First-principles data

compound & space group & case & functional & remark & frequency at which the cumulative κ_L reaches 50% of its total [THz] & phonon mean free path at 50% cumulative thermal conductivity [nm] \\
\hline
alpha-Ge & - & interstitial sodium atom (Na_i), defect charge +1, conc. 1E20 cm-3, temp. 300 K, relaxation-time approx., w/o free-carrier scattering & r²SCAN + T-matrix and Boltzmann transport & this method missed its lab check on dopants that give free carriers & 1.3 & 600 \\
C & Fd-3m & Mn on C's site, charge +1, 2 unpaired electrons, no free-carrier scattering, 1e20 defects/cm³, 300 K, relaxation-time approximation & HSE06 (partly with r²SCAN force constants) + T-matrix and Boltzmann transport & the same calculation in r2SCAN missed its lab check on dopants that give free carriers; leaves out scattering by the defect's spin or reorientation; from a small supercell, whose images affect the defect strongly & 8.5 & 330 \\
4H-SiC & - & strontium substituting for silicon (Sr_Si), 4H phase, silicon k position, q = -2, 1×10²⁶ defects/m³, 300 K, relaxation-time approx., no scattering by free electrons or holes & HSE06 (partly with r²SCAN force constants) + T-matrix and Boltzmann transport & the same calculation in r2SCAN missed its lab check on dopants that give free carriers; the defect's scattering is probably a little low; may not be converged in the phonon mesh; from a small supercell, whose images affect the defect strongly & 3.9 & 230 \\
ZB GaAs & - & antimony substituting for arsenic (Sb_As), neutral defects, 1 × 10²⁰ cm⁻³, 300 K, RTA & PBEsol (partly with r²SCAN force constants) + T-matrix and Boltzmann transport & the same calculation in r2SCAN missed its lab check & 1.4 & 210 \\
wurtzite AlN & - & arsenic substituting for aluminum (As_Al), neutral defects, 1 × 10²⁰ cm⁻³, 300 K, RTA & HSE06 (partly with r²SCAN force constants) + T-matrix and Boltzmann transport & the same calculation in r2SCAN missed its lab check & 5.2 & 68 \\
beta-Ga2O3 & - & fluorine substituting for oxygen (F_O), 3-coordinated O site shared by two Ga octahedra, 1×10²⁰ defects per cm³ with charge +1, phonon scattering by electrons and holes omitted, within the RTA at 300 K & r²SCAN + T-matrix and Boltzmann transport & this method missed its lab check on dopants that give free carriers; the defect's scattering is probably a little low & 2.2 & 87 \\
ZnInGaO4 & #160 & scandium substituting for indium (Sc_In), chemically ordered cell with 1 × 10²⁰ neutral defects per cm³, at 300 K within the relaxation time approximation & HSE06 (partly with r²SCAN force constants) + T-matrix and Boltzmann transport & the same calculation in r2SCAN missed its lab check; the real, disordered material conducts heat much less well & 1.8 & 180 \\
wurtzite ZnO & - & interstitial lithium atom (Li_i), defect charge +1, conc. 1E20 cm-3, temp. 300 K, relaxation-time approx., w/o free-carrier scattering & r²SCAN + T-matrix and Boltzmann transport & this method missed its lab check on dopants that give free carriers; the defect's scattering is probably a little low & 1.9 & 140 \\
sapphire (Al2O3) & - & interstitial copper atom (Cu_i), defect charge +1, conc. 1E20 cm-3, temp. 300 K, relaxation-time approx., w/o free-carrier scattering & r²SCAN + T-matrix and Boltzmann transport & this method missed its lab check on dopants that give free carriers; the defect's scattering is probably a little low; rough, as an atom is too loosely held to be harmonic & 4.6 & 50 \\
zinc-blende GaP & - & carbon substituting for phosphorus (C_P), defect charge -1, conc. 1E20 cm-3, temp. 300 K, relaxation-time approx., w/o free-carrier scattering & r²SCAN + T-matrix and Boltzmann transport & this method missed its lab check on dopants that give free carriers; the defect's scattering is probably a little low & 1.9 & 780 \\
BN & #216 & oxygen substituting for nitrogen (O_N), defect charge +1, conc. 1E20 cm-3, temp. 300 K, relaxation-time approx., w/o free-carrier scattering & r²SCAN + T-matrix and Boltzmann transport & this method missed its lab check on dopants that give free carriers; the defect's scattering is probably a little low & 9.0 & 370 \\
alpha-BeO & - & zinc substituting for beryllium (Zn_Be), neutral defects, 1 × 10²⁰ cm⁻³, 300 K, RTA & HSE06 (partly with r²SCAN force constants) + T-matrix and Boltzmann transport & the same calculation in r2SCAN missed its lab check & 11 & 44 \\